DFT results

crystal, symmetry, observed, method, result
tetragonal BiSc2O2, #139, -, r2SCAN meta-GGA, compression modulus 86 GPa
pyrochlore Hg2Ta2O7, -, band gap = 1.8 eV, G0W0 from r2SCAN, one-shot GW band gap 2.06 eV